Ru2Cu (space group P-3m1, trigonal) / DFT-PBE / bulk modulus B0: 229 GPa
GdScAu2 (space group Fm-3m, cubic) / DFT (r2SCAN) / enthalpy of formation: -0.8 eV/atom